When trigonal MoNb2Se3Te3 [P3m1] is calculated with r2SCAN+rVV10, the volume is 24.2 Å³ per atom.